DFT results

According to HSEsol, trigonal PbGe4C (P3m1) (on the lattice of SnGe4C) has a calculated bandgap energy of 0.0 eV.

At the HSEsol level, monoclinic Ru4As6BiP (Cm) shows a calculated bandgap energy of 0.7 eV.